With BEEF-vdW, we obtain for Sc4NiMg3 in Im-3m (remark: doubtful: the cell and its end members may not have kept one structure) an energy of mixing from MgSc and NiSc in the Pm-3m structure of 93.30 meV/atom.